Crystal, Symmetry, Functional, K0 [GPa]
NiTiZn5, "P4/mmm, no. 123", DFT-r2SCAN, 111
AlCu2GaLa, "I-4m2, no. 119", DFT-r2SCAN, 91